DFT results

Calculations on N on O's site in WO3 (P21/c) (on the 4e site with 2 W neighbours at a mean 1.97 Å) with DD-RSH-CAM yield a closest nitrogen–oxygen distance, charge state +7 of 1.05 angstrom, a Δr(N) from the lattice site, q = +7 of 1.59 angstrom, a closest nitrogen–oxygen distance, charge state +6 of 1.21 angstrom, a Δr(N) from the lattice site, q = +6 of 1.80 angstrom, a closest nitrogen–oxygen distance, charge state +5 of 1.21 angstrom and a Δr(N) from the lattice site, q = +5 of 1.82 angstrom.